{"formula": "Ba2Sr2Sb2O", "sg": "No. 139", "case": "Si substitutional on Sb (Si_{Sb}), on 1 of 10 sublattice sites", "xc": "PET-OMAD-S (machine-learned potential)", "substitution energy E_sub [eV]": 2.44}